{"compound": "O vacancy near the interface of a SiO2 layer on the polar faces of Al0.25Ga0.75N", "system": "1.8 Å into the amorphous SiO2 from interface 2, the N face, (000-1), of Al0.25Ga0.75N against SiO2, at a site bonded to 1 Ga + 1 Si", "method": "HISS", "remark": "one site in one model; the defect moves or rebonds away from this site; not converged with the cell's size; the same calculation in HSE06 missed its lab check", "Hubbard U of the defect level, U_eff, with q = +1 as the middle charge state [eV]": -1.84}
{"compound": "fluorinated α-Al2O3(1-102), with 8.2 terminal F and 8.2 bridging F per nm²", "system": "surface Al atom (bonded to 3 F, and to Cl of the adsorbate; 0.4 Å above the adsorbate-free surface's top heavy atom) beside reacted HfCl4 (split into Cl3Hf (on F) and Cl (on Al)), coverage 0.82 per nm²", "method": "PBEsol ΔSCF on r²SCAN+rVV10 geometries", "remark": "its lab check passed, but had no case like this; the surface is metastable, as it has a lower form; its calibration, in a metal, may not carry over; other products may be lower", "E_B(Al 2p3/2) (adsorbate-free surface E_vac = 0, calibrated to one experimental line) [eV]": 84.42}
{"compound": "amorphous indium gallium oxide (3:1 In:Ga) with one O replaced by F", "system": "at an O site originally bonded to Ga at 1.89 Å, Ga at 1.98 Å, In at 2.15 Å, In at 2.45 Å", "method": "DD-PBE0", "remark": "a learned potential made the glass; not checked against measurements; one site in one model; includes a lasting rearrangement of the glass", "Fermi level, counted upwards from the conduction band minimum, at which the ion takes two electrons and parts into a neutral O vacancy and a distant ion (charge +1) [eV]": 0.80}
{"compound": "adsorbate-free β-Ga2O3(010)", "system": "ligand transfer O* + NbCl5 → O-NbCl4* + Cl*, which hands Cl to a top Ga atom (originally bonded to 3 O), 1.37 nm² cell", "method": "rev-vdW-DF2//r²SCAN+rVV10", "remark": "not checked against measurements; the surface is metastable, as it has a lower form", "E_ads of the reactant prior to reaction (more negative = stronger binding) [eV]": -3.07}
{"compound": "vacancy of Mo beside O on S's site in free-standing monolayer 2H-MoS2", "method": "HSE06", "remark": "a charge is only barely stable; such values missed their lab check", "(2-/1-) level relative to the valence band maximum [eV]": 2.12, "(2-/1-) level's depth below the conduction band minimum [eV]": 0.10, "(-1/-2) charge transition level relative to the vacuum level [eV]": -4.26}
{"compound": "N on O's site near the interface of amorphous Al2O3 on amorphous In3GaZn2O8", "system": "0.1 Å into the amorphous In3GaZn2O8 from interface 1, at a site bonded to 1 Al + 1 Ga + 1 In, Fermi level at the VBM of amorphous In3GaZn2O8, against N2 molecules and O2 molecules", "method": "HSE06", "remark": "one site in one model; includes a wider rearrangement of the stack; not converged with the cell's size; its depth differs with its charge; not checked against measurements", "E^f (q = +5) [eV]": -5.01}
{"compound": "aqueous Ta-O scission with HF as the etching species (TaO(OH)2-OTaO(OH)2 cluster for Ta2O5)", "system": "3 further explicit waters, etchant at 1 mol/L, a path on which the metal first binds the new group", "method": "r²SCAN-D4/SMD//B3LYP-D4", "remark": "this method missed its lab check; includes the metal's uptake of water; the metal may hold too few waters; forms with a further bridge, which can be much lower, were left out", "G_rel of the reactant complex (RC) at 25 °C, with the infinitely separated reactants set to zero [kJ/mol]": -74.6, "Gibbs free energy of the first transition state (Ta-F bond formation) relative to the separated reactants at 25 °C [kJ/mol]": -53.1, "G(TS2) − G(separated reactants) for H transfer at 25 °C [kJ/mol]": -64.0, "TS3 free energy vs. free reactants (H transfer with Ta-O bond rupture, 25 °C) [kJ/mol]": -66.9}
{"compound": "AlBrI3 adsorbed on Al-terminated D023-ZrAl3(110)", "method": "rev-vdW-DF2", "remark": "some starts fell apart, so it may be short-lived", "net adsorbate charge (Bader partitioning of the electron density) [e]": -0.77, "Δφ on adsorption at 1.47 nm² per adsorbate [eV]": 0.47, "harmonic ν_max of the adsorbate [cm-1]": 416}
{"compound": "amorphous In-Zn oxide (In:Zn = 1:2)", "system": "H atom (neighbours In at 1.84 Å (which has 5 O), In at 2.00 Å (4 O); nearest O at 2.65 and 2.71 Å) at an O vacancy holding two H (charge 0; as two H on metals; the missing O was bonded to 2 In and 2 Zn; nearest metals Zn at 1.9 Å, In at 2.4 Å, Zn at 2.6 Å, In at 2.8 Å and Zn at 3.0 Å)", "method": "HSE06 on r²SCAN geometries", "remark": "such values missed their lab check, which had only other elements; a learned potential made the glass", "nuclear quadrupole coupling constant C_Q of ²H [MHz]": 0.065, "η (EFG)": 0.12}
{"compound": "KTaO3", "space_group": "Pm-3m", "system": "cubic perovskite structure, in shear on (110) along [1-10], other stresses relaxed", "method": "r²SCAN", "remark": "past the first instability in r2SCAN", "volumetric strain at a shear strain of 21% [%]": 5.5, "volumetric strain at a shear strain of 24.5% [%]": 7.2, "volumetric strain at a shear strain of 28% [%]": 8.8, "volumetric strain at a shear strain of 31.5% [%]": 10.6, "volumetric strain at a shear strain of 35% [%]": 12.3, "volumetric strain at a shear strain of 38.5% [%]": 14.0}
{"compound": "a-In–Ga–Zn–O with cation ratio In:Ga:Zn = 1:4:1", "system": "Zn atom (bonded to 4 O; to 5 O without the defect; 2.72 Å from the defect) at an O vacancy (charge 0; the missing O was bonded to 2 Ga and 1 Zn; nearest metals Ga at 1.5 Å, Ga at 1.6 Å, Zn at 2.7 Å, Ga at 3.0 Å and Ga at 3.5 Å)", "method": "HSE06 on r²SCAN geometries", "remark": "such values missed their lab check; a learned potential made the glass", "zinc-67 quadrupolar coupling C_Q [MHz]": 27.3}
{"compound": "glassy InGaZnO4", "system": "O atom (bonded to 1 In, 2 Ga and 1 Zn; to 1 In, 2 Ga and 2 Zn without the defect; 3.96 Å from the defect) at an O vacancy with one H 2.3 Å away (charge -1; as H on metal; the missing O was bonded to 3 In and 1 Ga; the metals nearest to the vacant site are In at 1.9 Å, In at 1.9 Å, Ga at 2.1 Å, In at 2.6 Å and Ga at 3.6 Å)", "method": "LAK on r²SCAN geometries", "remark": "such values missed their lab check; a learned potential made the glass; it may ionize in a larger cell; metals trap two of the electrons, and in HSE06 such forms are almost never as stable as charge +1", "¹⁷O quadrupole coupling constant (C_Q) [MHz]": 2.25}
{"compound": "fourth transition state in the aqueous cleavage of the Si-P bond of SiF3-PH2 (a cluster model of phosphorus-doped silicon) by HF2⁻", "system": "3 further explicit waters, etchant at 1 mol/L, associative path; at this point: Si-P breaks", "method": "B3LYP-D4/C-PCM", "silicon–phosphorus separation along the bond to the leaving group [angstrom]": 3.571, "abs(ν_imag) [cm-1]": 48}
{"compound": "cubic CeO2", "system": "oxygen vacancy (V_O), net spin 1 μB at charge +1 and 2 μB at charge 0", "method": "r²SCAN", "remark": "such energies were too low in their lab check", "vertical excitation energy from the defect level to the CBM, initial charge state 0 [eV]": 0.23, "vertical emission energy for radiative hole capture at charge state 0 [eV]": 2.00}
{"compound": "monoclinic ZrO2", "space_group": "P2_1/c", "system": "calcium on the zirconium site next to silicon on the zirconium site (Ca_Zr–Si_Zr), charge -1, spin 1/2, about C1 symmetry, nucleus: Zr with 7 O at 2.07 to 2.28 Å, 2.18 Å from the atom with the most spin", "method": "DD-PBE0 on HSE06 geometries", "remark": "this charge is never the stable one; the isotropic part is numerically unsure by about 3 MHz; the isotropic part lacks core polarization", "a_iso(⁹¹Zr) [MHz]": 4.22}
{"compound": "polar orthorhombic (Pca21) HfO2 with Sc on 6.25% of the cation sites and compensating vacancies on 1.56% of the O sites", "system": "(111) film at +3% biaxial strain, one quasi-random Hf30Sc2O63 cell, lowest unconstrained path found for polarization reversal in 32 formula units", "method": "r²SCAN+rVV10", "remark": "not checked against measurements; the saddle is unconfirmed", "switching barrier E_b [meV per formula unit]": 22.9}